First-principles data

* W(110) (clean surface), O atom (in CO; bonded to C) of reacted CoCp(CO)2 (split into C6H5CoO (on W) and CO (on W)), θ = 0.88 nm⁻²: RPBE ΔSCF on r2SCAN+rVV10 geometries (remark: not checked against measurements; other products may be lower) core-level O 1s binding-energy shift (relative to O bonded to C in gaseous CoCp(CO)2, after adding the adsorbate-free surface's work function) -3.09 eV
* InGaZnO<sub>4</sub> in the amorphous state, O atom (bonded to 1 In and 2 Ga; 3.00 Å from the defect) at an O vacancy holding one H (charge +1; as H on metal; the missing O was bonded to 2 In and 1 Ga; nearest metals Ga at 1.9 Å, In at 2.1 Å, In at 2.7 Å, In at 3.5 Å and In at 3.6 Å): r²SCAN (remark: not checked against measurements; a learned potential made the glass; without the cell's charged background, about 0.2 eV higher per unit of positive charge; with the core hole its sign may differ) initial-state O 1s core-level binding energy shift relative to the O average in the defect-free film 0.35 eV, initial-state O 1s core-level binding energy shift relative to the same atom in the defect-free structure 0.11 eV
* amorphous HfSiO4, reaction Hf-O + H2 → Hf-H + H-O of one molecule with one Hf-O bond, at one 2.1 Å bond picked for a low transition state, with the attacked Hf bonded to 5 O, and the leaving O to 3 Hf at angles of 97° and 108° to the bond: r2SCAN+rVV10 (remark: this method missed its lab check on reaction energies; a learned potential made the glass; the search is unsure in glasses with a metal; the attacked bond doesn't fully break) Δ<sub>r</sub>E relative to the infinitely separated molecule and glass, negative if exoergic 0.90 eV
* antipolar orthorhombic (Pbca) Hf0.5Zr0.5O2, stress-free, one quasi-random Hf16Zr16O64 cell: r²SCAN smallest pseudocubic lattice constant 5.026 Å, length of the middle pseudocubic axis 5.080 Å, longest pseudocubic axis 5.249 Å
* iridium (Fm-3m), isolated [110] nanowire with a diameter of 0.63 nm, made, 6 atoms per unit cell: r²SCAN (remark: the relaxation wasn't fully converged; magnetic here, unlike the bulk, perhaps spuriously) mean relative bond-length change Δd/d<sub>0</sub> on relaxing the ideal bulk-truncated structure -2.9 %, max. NW cross-sectional width (nucleus to nucleus) 5.5 Å
* amorphous oxide of In and Ga in the atomic ratio 1:1, In atom (bonded to 7 O; to 6 O without the defect; 3.15 Å from the defect) at an O vacancy holding one H (charge +1; as H on metal; the missing O was bonded to 2 In and 2 Ga; nearest metals In at 2.2 Å, Ga at 2.4 Å, Ga at 2.4 Å, In at 2.8 Å and Ga at 3.4 Å): r²SCAN (remark: such values missed their lab check, which had only other elements; a learned potential made the glass) C_Q(¹¹⁵In) -229 MHz, asymmetry η<sub>Q</sub> of the quadrupole coupling tensor 0.54
* aqueous-phase attack of the HF<sub>2</sub>⁻ ion that cleaves the Si–N bond of SiF<sub>3</sub>-NH<sub>2</sub> (a cluster representing silicon nitride), 3 additional explicit water molecules, 1 M etchant, associative mechanism: DLPNO-CCSD(T)/CBS//B3LYP-D4 plus ωB97M-V/SMD solvation (remark: this method missed its lab check) relative Gibbs free energy of transition state 4 at 25 °C (Si–N bond cleavage and H transfer, separated reactants = 0) -31.8 kJ/mol, Gibbs energy ΔG of the post-reactive complex relative to the reactants at infinite separation (25 °C) -97.7 kJ/mol
* cubic Y2O3 (Ia-3), C on O's site next to a vacancy of O, in the lowest form on its migration path: PBEsol (remark: a rival form or path lies close; not checked against measurements) algebraically smallest eigenvalue of P<sub>ij</sub>, the elastic dipole tensor, in the 0 charge state (positive if the crystal expands) -8.6 eV, intermediate eigenvalue of the elastic dipole tensor in charge state 0 (positive for lattice expansion) 0.2 eV, P<sub>1</sub> in the 0 charge state (elastic dipole principal values ordered P<sub>1</sub> ≥ P<sub>2</sub> ≥ P<sub>3</sub>, positive for dilatation of the crystal) 5.3 eV
* AlN(10-10), with one NH2 on each top Al and one H on each top N, band of the antisymmetric C-H stretch of CH3 bonded to N (the lower in wavenumber of 2 such; one mode per cell) at the reacting site after the step N-H* + Hf(NEtMe)4 → N-Hf(NEtMe)3* + HNEtMe, 0.9 nm² cell: r2SCAN+rVV10 (remark: noisy force constants; the product may have lower forms) harmonic vibrational wavenumber ν̃ 2949 cm⁻¹, anharmonic frequency (Morse estimate) 2819 cm⁻¹, harmonic band position after H → D exchange 2180 cm⁻¹
* gas-phase dissociative electron attachment e⁻ + LaH(OMe)2 → LaH(OMe) + OCH3⁻: PBE0-D3(BJ)//ωB97X-D3(BJ) (remark: not checked against measurements) E<sub>th</sub> (thermochemical, 0 K) 3.17 eV
* t-HfO<sub>2</sub>:Be (P42/nmc) with 3.12% Be on the cation sublattice and 1.56% charge-compensating V_O on the O sublattice, unstressed, disorder represented by a single Hf<sub>31</sub>BeO<sub>63</sub> quasirandom cell: PBEsol (remark: not checked against measurements; the tetragonal cell is distorted, and is tetragonal only on average; the cell is held, and may deform if free) average high-frequency dielectric constant ε<sub>∞</sub> 5.05
* the aqueous conversion of [Cu(HPO4)(H2O)4] (square pyramidal, doublet, ligand bound by 1 phosphoryl O, protonated at phosphoryl O) to [Cu(HPO4)(H2O)5] (octahedral, doublet, ligand bound by 1 phosphoryl O, protonated at phosphoryl O), balanced by liquid water; ligand, in any protonation state: phosphate: ωB97M-V/SMD//B3LYP-D4 with 12 explicit outer waters and a learned potential's vibrations (remark: not checked against measurements; unsure by about 10 kJ/mol) standard Gibbs free energy change at 25 °C 9.0 kJ/mol
* dinickel silicide (Pnma), (011) facet, outer planes as cut: Ni2/Ni2/Ni2/Si2 at depths of 0.0/0.3/1.2/1.4 Å, axes: 5.0 × 3.7 × 7.0 Å: optB88-vdW//rev-vdW-DF2 (remark: not checked against measurements) workfunction 5.0 eV; vs measured: Ni2Si (Pnma): work function 4.94 eV
* one Co atom incorporated in the a-SiC:H network with 42% H, lowest-energy site per supercell, averaged over supercells: r2SCAN+rVV10 on r2SCAN geometries (remark: not checked against measurements; the glass is a bond-switching model) (0/+) donor level above the valence band 0.73 eV, (-/0) acceptor level above the valence band 1.76 eV
* an O vacancy holding one H in amorphous In-Zn oxide (In:Zn = 1:5), mean over sites: HSE06 (relaxed in HSE06) (remark: a learned potential made the glass; not checked against measurements; in r2SCAN it would probably ionise first at some sites) minimum one-step migration barrier of H from a metal cation to a lattice oxygen, giving OH, in the +1 charge state 1.33 eV
* amorphous indium gallium zinc oxide with an atomic ratio of In:Ga:Zn = 3:1:2, O atom (bonded to 3 In; 3.24 Å from the defect) at an O vacancy holding one H (charge +1; as H on metal; the missing O was bonded to 2 In and 2 Zn; nearest metals Zn at 1.9 Å, In at 2.1 Å, In at 2.9 Å, Zn at 3.1 Å and Ga at 3.1 Å): LAK on r2SCAN geometries (remark: such values missed their lab check; a learned potential made the glass) nuclear quadrupole coupling constant C_Q of ¹⁷O 3.74 MHz